r2SCAN+SOC predicts that the Nb-Pd-Al compound NbPd₂Al (P4/mmm) (pressurized to 8 GPa) has a density of states N(E) averaged over approximately E_F ± 0.2 eV of 0.545 states/eV per atom and an avg. Fermi velocity v_F of 5.002 10⁵ m/s. rVV10 gives the palladium nickel telluride PdNiTe₄ (P2/m) a density of states N(E) averaged over approximately E_F ± 0.2 eV of 0.524 states/eV per atom, a Voigt–Reuss–Hill shear modulus of 23.44 GPa, a Young's modulus (Voigt–Reuss–Hill average) of 61.53 GPa, a Poisson's ratio ν_H in the Hill approximation of 0.312, an isotropic aggregate V_P of 3.393 km/s and a polycrystalline shear wave velocity of 1.772 km/s. AM05 gives the titanium tantalum silicide TiTaSi₂ (P2/m) (same cell size and shape as TiTaAl₂) a density of states N(E) averaged over approximately E_F ± 0.2 eV of 0.828 states/eV per atom and an avg. Fermi velocity v_F of 4.009 10⁵ m/s. HSE06 hybrid DFT predicts that Pt2CuLi (Fm-3m) (on the lattice of Pt2CuZn) has a density of states N(E) averaged over approximately E_F ± 0.2 eV of 0.401 states/eV per atom and an avg. Fermi velocity v_F of 5.988 10⁵ m/s.